MgBa₂Si₂O₇ in P4̄2₁m, #113, (1 0 1) surface plane / r2SCAN meta-GGA / ionization potential (IP) 5.23 eV
InHgPSe in R3m, #160, (112̄0) surface plane / r2SCAN+rVV10 / ionization potential (IP) 5.53 eV
BeGeN₂ in Pna2₁, #33, (1 2 0) surface plane / r2SCAN+U / ionization potential (IP) 5.49 eV
SrNi₂As₂O₈ in R3̄, #148, (0001) surface plane / r2SCAN+U / ionization potential (IP) 5.78 eV
Mg₅BaAs₄ in P3̄m1, #164, (101̄2) surface plane / r2SCAN+rVV10 / ionization potential (IP) 3.86 eV
NdBiAl2O6 in Imm2, (130) surface / r2SCAN+rVV10 (remark: 4f levels left out) / ionization potential (IP) 6.05 eV
Be₂CdMgSe₄ in I4̄2m, #121, (1 0 2) surface plane / r2SCAN+rVV10 / ionization potential (IP) 6.12 eV
CsTlHg2S4 in I222, (010) surface / r2SCAN meta-GGA / ionization potential (IP) 6.16 eV
wurtz-stannite CdCu₂SiS₄, (0 1 0) surface plane / r2SCAN meta-GGA / ionization potential (IP) 5.29 eV
Al₂Ca₃O₆ in I4/mmm, #139, (0 0 1) surface plane / r2SCAN meta-GGA / ionization potential (IP) 4.43 eV
Al₂GaTe₃ in C2/m, #12, (2 0 1̄) surface plane / r2SCAN+D4 / ionization potential (IP) 5.18 eV
IrZnF₆ in R3̄, #148, (011̄2) surface plane / r2SCAN meta-GGA / ionization potential (IP) 7.59 eV
IrNd₆O₁₂ in R3̄, #148, (0001) surface plane / r2SCAN meta-GGA (remark: 4f levels left out) / ionization potential (IP) 5.39 eV
NiMnFeO4 in Imma, (110) surface / r2SCAN meta-GGA / ionization potential (IP) 4.96 eV
Cs3BAs2 in C2/c, (11-1) surface / r2SCAN meta-GGA / ionization potential (IP) 2.78 eV
CuAl5S8 in P-42m, (001) surface / r2SCAN meta-GGA / ionization potential (IP) 6.03 eV